Calculated properties

polar o-ZrO₂ with 6.25% of the cations replaced by Ni and 3.12% of the O sites left vacant as compensation, 0 GPa, Zr₃₀Ni₂O₆₂ quasirandom supercell, single configuration, single domain, 1-axis on the long axis, 3-axis on the polarization vector as defined from cubic fluorite | LDA (remark: not checked against measurements; the gap is narrow, which makes responses unsure) | piezoelectric stress constant e33: -0.77 C/m² | piezoelectric stress constant e31: 0.86 C/m² | piezoelectric stress constant e32: -1.18 C/m² | piezoelectric stress constant e15: 0.17 C/m² | piezoelectric stress constant e24: 0.96 C/m²
Hf₀.₅Zr₀.₅O₂ (Pca2₁) doped with Sn at 6.25% of the cation sublattice, fully relaxed, one Hf₁₅Zr₁₅Sn₂O₆₄ SQS, uniform shift-across (SA) switching path through Pbcm, O passing through the cation planes | LDA (remark: not checked against measurements) | switching barrier E_b: 147.1 meV per formula unit | ΔE(reversed − initial), same dopant site occupancy: 0.5 meV per formula unit | spontaneous polarisation along c, taken as half the switched charge: 68.0 μC/cm2
OH-terminated amorphous InGaZnO₄ (restructured, HF uptake of 6.9 molecules nm⁻²), removal of one surface atom as H2O(g), 1.16 nm² surface cell | HSE06//r2SCAN+rVV10 (remark: not checked against measurements; a rebuilt layer, which a real surface needn't reach; an upper bound; one patch of a glass that a learned potential made) | ΔE_rem (minimum over sites found, any ligands supplied by the surface): 0.83 eV
reaction Ru(cyclo[C(CHCH3)CHCHCHCH])* → Ru* + cyclo[C(CHCH3)CHCHCHCH]* on Ru/Si-terminated CsCl-type RuSi(110) | rev-vdW-DF2 (remark: this method puts whole depositions too far uphill) | surface reaction energy ΔE, each adsorbate in its own cell: 1.42 eV
the aqueous conversion of [MoO3(C2H3O2)(C2H4O2)]⁻ (octahedral, singlet, ligand bound by 3 carboxyl O, protonated at carboxyl O) to [MoO2(C2H3O2)2(OH)(H2O)]⁻ (octahedral, singlet, ligand bound by 2 carboxyl O), balanced by liquid water; ligand, in any protonation state: acetate | ωB97M-V/SMD//B3LYP-D4 with 12 explicit outer waters and a learned potential's vibrations (remark: not checked against measurements; unsure by about 10 kJ/mol) | ΔG° at 25 °C: 7.0 kJ/mol
overlayer of SiH₃ on Si-terminated NbSi₂(101̄2), surface cell area 1.53 nm² | rev-vdW-DF2 (remark: not checked against measurements) | integral formation energy per adsorbate at 0.7 nm⁻², SiH₄(g)/H₂(g) references: -0.98 eV | integral formation energy per adsorbate at 2.6 nm⁻², SiH₄(g)/H₂(g) references: -0.96 eV | integral formation energy per adsorbate at 3.9 nm⁻², SiH₄(g)/H₂(g) references: -0.89 eV | integral formation energy per adsorbate at 5.2 nm⁻², SiH₄(g)/H₂(g) references: -0.83 eV | integral formation energy per adsorbate at 6.5 nm⁻², SiH₄(g)/H₂(g) references: -0.68 eV | integral formation energy per adsorbate at 7.8 nm⁻², SiH₄(g)/H₂(g) references: -0.55 eV
bixbyite In₂O₃ exposing an adsorbate-free (111) plane, surface O atom (bonded to 3 In, and to Hf of the adsorbate; 0.1 Å above the adsorbate-free surface's top heavy atom) beside the adsorbed product of the step HfCl4 → HfCl3* + Cl*, adsorbate coverage of 0.56 per nm² | HSE06 ΔSCF on r2SCAN+rVV10 geometries (remark: its lab check passed, but had no case like this; the product may have lower forms) | O 1s binding energy (referenced to the vacuum level of the adsorbate-free surface, calibrated to one measured line): 534.74 eV | ΔE_B(O 1s) relative to the substrate line: -0.16 eV
disilicon dinitride oxide (Si₂N₂O) (space group Cmc2₁), C-C pair (C(N)–C(N)), q = +1, S = 1/2, approximately C1 symmetry | DD-PBE0 on HSE06 geometries (remark: this charge is never the stable one) | summed spin population Σρ(C): 0.82 electrons | summed spin population Σρ(N): 0.06 electrons | summed spin population Σρ(O): 0.08 electrons | summed spin population Σρ(Si): 0.04 electrons
amorphous In-Ga-Zn-O (In:Ga:Zn = 3:2:1), Zn atom (bonded to 5 O; 3.82 Å from the defect) at an O vacancy (charge +2; the missing O was bonded to 3 In and 1 Ga; nearest metals In at 2.1 Å, In at 2.5 Å, In at 2.5 Å, Ga at 2.8 Å and Ga at 3.7 Å) | LAK on r2SCAN geometries (remark: such values missed their lab check; a learned potential made the glass) | C_Q(⁶⁷Zn): -19.6 MHz
wurtzite Al₀.₆₇Sc₀.₃₃N with 8.33% B on the cation sublattice, (0001) film, biaxial strain ε = +3%, one quasi-random cation arrangement in an Al₂₈Sc₁₆B₄N₄₈ cell | PBEsol (remark: not checked against measurements) | lattice parameter a: 3.350 angstrom | cell length c: 4.653 angstrom
amorphous In-Ga-Zn-O (In:Ga:Zn = 4:2:3), O atom (bonded to 2 In and 1 Zn; 2.38 Å from the defect) at an O vacancy holding one H (charge -1; as H on metal; the missing O was bonded to 3 In and 1 Zn; nearest metals In at 1.9 Å, In at 2.2 Å, In at 2.2 Å, In at 2.4 Å and Zn at 2.9 Å) | HSE06 on r2SCAN geometries (remark: such values missed their lab check; a learned potential made the glass; it may ionize in a larger cell; metals trap two of the electrons, and in HSE06 such forms are almost never as stable as charge +1) | ¹⁷O quadrupolar coupling constant C_Q: 5.34 MHz
gaseous CH2FBr, name: bromofluoromethane | CCSD(T)//ωB97X-D3(BJ) | IP_vert: 10.96 eV | adiabatic IP: 10.81 eV
V (space group Im-3m) | TASK (remark: not checked against measurements) | ρ₀ × λ, isotropic constant electron mean free path: 3.58 ×10⁻¹⁶ Ω m²
inward diffusive transport of O at the mixed Al–Ir termination of IrAl(110), 9.8 O/nm² (5/cell), weakest-bound adatom, surface → subsurface (≤ 2.15 Å deep), most stable site of each, rest on the surface | BEEF-vdW + harmonic transition-state theory on rescaled rev-vdW-DF2 geometries and vibrations (remark: not checked against measurements; the saddle leads to a state with another adatom moved) | decadic logarithm of the 200 °C rate coefficient in s⁻¹: -7.6 | decadic logarithm of the 300 °C rate coefficient in s⁻¹: -4.1 | decadic logarithm of the 400 °C rate coefficient in s⁻¹: -1.6
the gas-phase reaction Rh(Me-amd)(CO)2 → Rh(CO)2 + Me-amd, Me-amd: N,N'-dimethylacetamidinate | a collision-limit estimate on ωB97M(2)//PBE0-D3(BJ) with Lindemann falloff (remark: not checked against measurements; far from the other functionals) | log k upper limit (base 10, k in s⁻¹) at 300 °C and 100 Pa N₂: -16.7
scission of surface-bound RhCl(PF₃) into surface-bound RhCl and PF₃ on Rh(111) predosed with O to 6.0 atoms/nm², surface cell area 1.01 nm² | optB88-vdW//rev-vdW-DF2 (remark: this method puts whole depositions too far uphill) | surface reaction energy ΔE, each adsorbate in its own cell: -0.45 eV
defect complex V_O + 2 H near the heterointerface of an amorphous Al₂O₃ film on amorphous InGaZnO₄, 0.7 Å from interface 2 on the amorphous InGaZnO₄ side | TASK (remark: one site in one model; shallow levels aren't counted; the passivant doesn't stay bonded at the defect; its depth differs with its charge) | preferred charge state for a Fermi level at the valence band top of amorphous InGaZnO₄: 4 e | equilibrium defect charge in the n-type limit, E_F = E_C of amorphous InGaZnO₄: 0.00 e
NiSi (space group Pnma), cleavage on the (101) plane, MnP-type structure, axes b < a < c, cut between atomic planes 0.71 Å apart, with Si outermost on both sides | r²SCAN | cleavage stress σ at an opening of 1.4 Å (unrelaxed): 14.0 GPa | cleavage stress σ at an opening of 1.9 Å (unrelaxed): 4.96 GPa | cleavage stress σ at an opening of 2.6 Å (unrelaxed): 1.91 GPa | cleavage stress σ at an opening of 3.6 Å (unrelaxed): 0.72 GPa
uncovered (111) face of iridium, surface Ir atom (bonded to 9 Ir, and to N of the adsorbate; 0.2 Å above the adsorbate-free surface's top heavy atom; one of 2 alike) beside intact adsorbed Ta(NMe2)5, adsorbate coverage of 0.98 per nm² | PBEsol ΔSCF on r2SCAN+rVV10 geometries (remark: its lab check passed, but had no case like this; partly dissociated, with a bond stretched by over 18%) | iridium 4f7/2 electron binding energy below the Fermi level after calibration against a single experimental peak: 60.62 eV | ΔE_B(Ir 4f7/2) relative to the substrate line: -0.18 eV
H atom loss from gaseous TaHF to form TaF | PBE0-D3(BJ)//ωB97X-D3(BJ) (remark: not checked against measurements; a ground state's spin is unsure) | dissociation energy at 0 K: 2.92 eV
C₂H₅-precovered Ru(0001) (5.9 C₂H₅ per nm²) with adsorbed H₂, surface cell area 1.02 nm² | r2SCAN+rVV10//rev-vdW-DF2 (remark: a rough estimate, and no saddle) | penetration energy of the molecule through the preadsorbed layer vs. gas phase: 0.24 eV
titanium(IV) carbide (TiC) (space group Fm3̄m), interstitial Si atom (Siᵢ) | RPBE on r2SCAN geometries (remark: not checked against measurements) | E_sol(Si) vs. bulk Si: 5.02 eV
gallium monoarsenide (GaAs), As-on-Ga antisite defect (As(Ga)), charge +1, spin 1/2, about Td symmetry, nucleus: Ga with 4 As at 2.44 to 2.47 Å, 2.47 Å from the atom with the most spin, mean of 12 alike | PBEsol on HSE06 geometries | Voronoi atomic spin population ρ: 0.007 electrons
a fault with a vector of about [0.58 -0.66 0.5], which began as the Rh-rich antiphase boundary on (2 1 0) with displacement vector 1/2[1 -1 1] in CsCl-type RhAl | r²SCAN (remark: it slid to another displacement vector as it relaxed) | excess volume per area (against the perfect crystal with as many atoms): 0.32 Å | min. Al-Al interatomic distance, d_min: 2.77 angstrom | min. Al-Rh interatomic distance, d_min: 2.51 angstrom | min. Rh-Rh interatomic distance, d_min: 2.82 angstrom